Simulation summary

| Compound | Space group | Case | Functional | Mean-field Néel temperature by the fit to orders in HSE06 [K] | Curie-Weiss temperature by the fit to orders in HSE06 [K] | Magnon bandwidth by the fit to orders in HSE06 [meV] | Magnon speed by the fit to orders in HSE06 [km/s] |
|---|---|---|---|---|---|---|---|
| zircon-type GdVO4 | - | transition: Néel | HSE06 fit to orders | 3 | -3 | 0.000 | 0.1 |
| Ca2MnFeO5 | Pnma | transition: Néel | HSE06 fit to orders | 577 | -594 | 71 | 26.4 |